formula, symmetry, case, functional, calculated smallest direct gap [eV]
Cd7 S1 Se2 Te4, No. 8, -1.6% biaxial strain in the (001) plane, DFT-PBE, 0.325
Al1 As2 Ga2 Sb1, No. 156, -, DFT (r2SCAN), 0.315